compound; case; theory; remark; ²H quadrupole coupling C_Q (eQV_zz/h) [MHz]; EFG asymmetry parameter η
In-Ga-Zn oxide (amorphous, 1:4:1 metal atomic ratio); "H atom (of a hydroxyl; nearest O at 0.997 and 1.74 Å; its O has Ga at 1.97 Å (which has 5 O), In at 2.15 Å (6 O), Zn at 2.21 Å (5 O)) at interstitial H (charge +1; as a hydroxyl; nearest metals Zn at 2.5 Å, Ga at 2.6 Å, In at 2.6 Å, Ga at 2.8 Å and Ga at 2.8 Å)"; HSE06 on r²SCAN geometries; "such values missed their lab check, which had only other elements; a learned potential made the glass; includes a lasting rearrangement of the glass"; 0.203; 0.06
amorphous In-Ga-Zn oxide (In:Ga:Zn = 2:1:3); "H atom (neighbours In at 1.84 Å (which has 4 O), Ga at 1.89 Å (5 O); nearest O at 2.50 and 2.64 Å) at interstitial H (charge -1; as H on metal; nearest metals In at 1.8 Å, Ga at 1.9 Å, Zn at 2.5 Å, Zn at 3.2 Å and In at 3.3 Å)"; r2SCAN; "such values missed their lab check, which had only other elements; a learned potential made the glass; usually not the lowest form at this charge; includes a lasting rearrangement of the glass"; 0.055; 0.22
amorphous In-Ga-Zn oxide (In:Ga:Zn = 3:2:1); "H atom (of a hydroxyl; nearest O at 0.990 and 1.90 Å; its O has Ga at 1.95 Å (which has 4 O), In at 2.20 Å (5 O), In at 2.35 Å (6 O)) at interstitial H (charge +1; as a hydroxyl; nearest metals Ga at 2.4 Å, In at 2.5 Å, In at 2.8 Å, In at 2.9 Å and In at 3.0 Å)"; r2SCAN; "such values missed their lab check, which had only other elements; a learned potential made the glass"; 0.224; 0.07
a-Ga-Zn-O (cation ratio Ga:Zn = 1:1); "H atom (neighbours Zn at 1.74 Å (which has 3 O), Zn at 1.79 Å (4 O); nearest O at 2.54 and 2.56 Å) at interstitial H (charge -1; as H on metal; nearest metals Zn at 1.7 Å, Zn at 1.8 Å, Zn at 2.3 Å, Zn at 2.4 Å and Zn at 2.7 Å)"; HSE06 on r²SCAN geometries; "such values missed their lab check, which had only other elements; a learned potential made the glass; usually not the lowest form at this charge; includes a lasting rearrangement of the glass"; 0.038; 0.50
a-Ga-Zn-O (cation ratio Ga:Zn = 2:1); "H atom (neighbours Ga at 1.57 Å (which has 3 O); nearest O at 2.73 and 2.74 Å) at interstitial H (charge -1; as H on metal; nearest metals Ga at 1.6 Å, Ga at 2.7 Å, Zn at 2.8 Å, Zn at 3.0 Å and Ga at 3.0 Å)"; LAK on r²SCAN geometries; "such values missed their lab check, which had only other elements; a learned potential made the glass; usually not the lowest form at this charge; includes a lasting rearrangement of the glass"; 0.073; 0.08
a-In-Zn-O (cation ratio In:Zn = 1:2); "H atom (of a hydroxyl; nearest O at 0.986 and 1.68 Å; its O has Zn at 1.93 Å (which has 4 O), In at 2.27 Å (7 O), Zn at 2.36 Å (5 O)) at interstitial H (charge -1; as a hydroxyl; nearest metals Zn at 2.2 Å, Zn at 2.4 Å, Zn at 2.5 Å, In at 2.7 Å and In at 2.7 Å)"; r2SCAN; "such values missed their lab check, which had only other elements; a learned potential made the glass; metals trap two of the electrons, and in HSE06 such forms are almost never as stable as charge +1; includes a lasting rearrangement of the glass"; 0.221; 0.03
In-Ga-Zn oxide (amorphous, 2:3:1 metal atomic ratio); "H atom (neighbours Ga at 1.67 Å (which has 3 O), Zn at 1.69 Å (3 O); nearest O at 2.55 and 2.55 Å) at interstitial H (charge -1; as H on metal; nearest metals Ga at 1.7 Å, Zn at 1.7 Å, Ga at 2.5 Å, In at 3.5 Å and In at 3.6 Å)"; HSE06 on r²SCAN geometries; "such values missed their lab check, which had only other elements; a learned potential made the glass; usually not the lowest form at this charge; includes a lasting rearrangement of the glass"; 0.083; 0.27
a-In-Ga-O (cation ratio In:Ga = 1:1); "H atom (of a hydroxyl; nearest O at 0.977 and 2.13 Å; its O has Ga at 2.06 Å (which has 5 O), In at 2.24 Å (4 O), In at 2.30 Å (5 O)) at interstitial H (charge -1; as a hydroxyl; nearest metals Ga at 2.6 Å, In at 2.7 Å, In at 2.9 Å, In at 2.9 Å and Ga at 2.9 Å)"; r2SCAN; "such values missed their lab check, which had only other elements; a learned potential made the glass; metals trap two of the electrons, and in HSE06 such forms are almost never as stable as charge +1"; 0.261; 0.03